{"compound": "L10 PtPd", "method": "AM05", "average DOS within approximately ±0.2 eV of the Fermi level [states/eV per atom]": 1.809, "average Fermi velocity [10⁵ m/s]": 3.462, "energy relative to the CuPt-type phase [meV/atom]": 6.62}
{"compound": "hexagonal Cu3Sn", "space_group": "P6_3/mmc", "system": "biaxially strained by +1.5% in the (11-20) plane", "method": "r²SCAN", "remark": "doubtful", "average DOS within approximately ±0.2 eV of the Fermi level [states/eV per atom]": 0.278}
{"compound": "cubic Li2RhSb", "space_group": "F-43m", "method": "PBEsol", "average DOS within approximately ±0.2 eV of the Fermi level [states/eV per atom]": 0.458, "average Fermi velocity [10⁵ m/s]": 6.853, "Drude plasma energy ħω_p averaged over directions [eV]": 6.321, "orientation-averaged ρλ product [10⁻¹⁶ Ω m²]": 8.871}
{"compound": "monoclinic ordered PbGe0.75Sn0.25", "space_group": "Cm", "method": "HSE06", "average DOS within approximately ±0.2 eV of the Fermi level [states/eV per atom]": 0.391}